Calculations on Zn3HgS4 (#156) with PBE+D3(BJ) (remark: doubtful: it includes the strain energy of another functional's geometry) yield an energy of formation of -0.69 eV/atom.
Calculations on monoclinic HfO2 with PBEsol (remark: doubtful: it includes the strain energy of another functional's geometry) yield an energy of formation of -3.62 eV/atom. In the lab, HfO2 (P21/c) shows a formation enthalpy of -1145 kJ/mol (monoclinic).
With SevenNet-0 (machine-learned potential), we obtain for IrNi2Si6 (P-3m1) an energy of formation of -0.42 eV/atom.
With r2SCAN+rVV10, we obtain for GaSbSe2Te (#160) (remark: doubtful: it includes the strain energy of another functional's geometry) an energy of formation of -0.26 eV/atom.
With LAK, we obtain for Ga3PAs2 (#119) an energy of formation of -0.51 eV/atom.
Calculations on NbTaCN (#160) with PBE (remark: doubtful: it includes the strain energy of another functional's geometry) yield an energy of formation of -0.83 eV/atom.
Calculations on In2CdSiO6 (#187) with PBE+D3(BJ) yield an energy of formation of -1.56 eV/atom.
With PET-MAD-S 1.6 (machine-learned potential), we obtain for MgZnSeTe (#156) an energy of formation of -0.91 eV/atom.
With LDA, we obtain for NiBN2 (#187) (remark: doubtful: it includes the strain energy of another functional's geometry) an energy of formation of 0.13 eV/atom.
With PBEsol, we obtain for Sn2SeO3 (R-3m) an energy of formation of -1.26 eV/atom.
With r2SCAN+SOC, we obtain for Al3Ta2C4 (#194) (remark: doubtful: it includes the strain energy of another functional's geometry) an energy of formation of -0.40 eV/atom.
With SCAN, we obtain for Ge4SeTe3 (#12) (remark: doubtful: it includes the strain energy of another functional's geometry) an energy of formation of -0.06 eV/atom.
With PBEsol, we obtain for CrMoC (I-4m2) an energy of formation of -0.02 eV/atom.
With PBE, we obtain for Mo2HfN3 (#187) an energy of formation of -0.86 eV/atom.
Calculations on Rb2Li3VO4 (Ibam) with PBE+U yield an energy of formation of -2.02 eV/atom.
With r²SCAN, we obtain for Zr2HfPb3S9 (#156) an energy of formation of -1.24 eV/atom.